Calculated properties

Calculations on a defect pair of a Si-on-Hf antisite defect and an Al substitutional on Si (Si_Hf–Al_Si) in hafnon (HfSiO4) (charge 0, spin 1/2, about C1 symmetry, nucleus: O with 1 Si at 1.64 Å and 1 Hf at 2.12 Å, 2.18 Å from the atom with the most spin) with HSE06 (remark: a lower, rearranged state exists) yield a l = 1 component of the spin population in the atom's PAW sphere of 0.372 electrons.
With ωB97X-D3(BJ), we obtain for the gas-phase formation of SiClI2CH3 and CH4 from SiClI(CH3)2 and HI by protonolysis a ΔS_rxn at 298 K and 1 bar of -8.0 J/(mol K) and a ΔZPE of reaction of 8.7 kJ mol⁻¹.
Calculations on a defect pair of a H interstitial and a Ga substitutional on Al (H_i–Ga_Al) in α-Al2O3 (net spin moment: 1 μB for charge -2, 0 μB for charge -3, metastable defect configuration for charge -2) with HSE06 (remark: it has rearranged away from the named sites; the pair isn't bound at some charges; such values missed their lab check) yield a Franck–Condon energy EFC in final charge state -2, from the ground-state geometry of initial charge state -3 of 1.81 eV, an electron–phonon coupling strength (Huang–Rhys factor) in charge state -2, from the geometry of charge state -3 of 31, a ħΩ (charge -2, -2/-3 configuration coordinate) of 52 meV, a Franck–Condon energy EFC in final charge state -3, from the ground-state geometry of initial charge state -2 of 1.73 eV, an electron–phonon coupling strength (Huang–Rhys factor) in charge state -3, from the geometry of charge state -2 of 26 and a ħΩ (charge -3, -2/-3 configuration coordinate) of 59 meV.
Calculations on gaseous CuCp(py) (name: (cyclopentadienyl)(pyridine)copper) with binary-encounter-Bethe (BEB) theory on G0W0 levels//ωB97X-D3(BJ) (remark: not checked against measurements) yield a total cross section for ionization by electron impact at 8 eV of 0.456 Å², a total cross section for ionization by electron impact at 10 eV of 1.40 Å², a total cross section for ionization by electron impact at 12 eV of 2.64 Å², a total cross section for ionization by electron impact at 15 eV of 5.71 Å², a total cross section for ionization by electron impact at 20 eV of 11.4 Å² and a total cross section for ionization by electron impact at 30 eV of 20.2 Å².
With HSE06, we obtain for Y on Zr's site next to a vacancy of O in ZrSiO4 in I41/amd (charge 0, spin 1/2, about Cs symmetry, nucleus: O with 1 Si at 1.62 Å, 1 Zr at 2.12 Å and 1 Y at 2.34 Å, 3.53 Å from the atom with the most spin, mean of 2 alike) (remark: this charge is never the stable one) a l = 1 component of the spin population in the atom's PAW sphere of 0.007 electrons.
With RPBE on rescaled rev-vdW-DF2 geometries, we obtain for atomic boron occupying a subsurface interstice of the stepped Ru(10-15) facet (1.0 B nm⁻², minimum-energy site for 2.15 Å ≤ depth ≤ 4.3 Å) (remark: the same calculation in rev-vdW-DF2 missed its lab check on pure metals) an absorption energy of B relative to BH3(g) − 3/2 H2(g) (negative = exothermic) of 0.01 eV and an energy with respect to surface-adsorbed B of 1.60 eV.
Calculations on the reaction [CeF2(H2O)7]²⁺ ⇌ [CeF2(OH)(H2O)5]⁺ + H2O + H⁺ in aqueous solution with ωB97M-V/SMD//B3LYP-D4 with no outer waters and a literature proton hydration energy (remark: this method missed its lab check; the method's mean absolute error on like measurements is 4.1 log units) yield a pK_a at 25 °C of -2.9 and a standard molar Gibbs energy of reaction at 25 °C of -16.7 kJ mol⁻¹.
With HSE06-D3(BJ)//r2SCAN+rVV10, we obtain for the etch step (*Si)2(*SiF)SiF → the surface without it + SiF2(g) (SiF2 leaving, with its neighbour's F; doped with P; P in place of a subsurface Si, two bonds from the site) on dimerized Si(100)-(2×1) with one terminal Si-F bond per dimer atom (1.18 nm² surface cell) (remark: not checked against measurements; a state is metallic, and so sensitive to the k-mesh; for the first to leave a perfect terrace; for very heavy doping, and the dopant's effect is uncertain by about 0.1 eV; its electronic state is in doubt) a reaction energy to the adsorbed final state, before desorption of 3.97 eV.